Computed values

[r2SCAN meta-GGA] Si on the Mo site at the (112)[1-10] symmetric tilt grain boundary in C11b MoSi2, one antisite per 0.82 nm² of boundary area (remark: not checked against measurements): surface segregation energy of an antisite defect in bulk MoSi2, most stable site on either fracture surface, negative if bound = -4.30 eV
[r2SCAN meta-GGA] ruthenium substituted on an Si site at the coincidence interface of tetragonal MoSi2(110) with Si-terminated 3C-polytype SiC(111), areal solute density 1/0.71 nm⁻², commensurate 4:9 surface cells, θ = 0.1°, ε(SiC) = -2%, -2.3% (remark: not checked against measurements; an idealized interface, with no sites tried inside the SiC; may not be fully relaxed): E_seg,FS (substitutional site in bulk MoSi2, solute on the MoSi2 fracture surface, negative if favourable) = -3.29 eV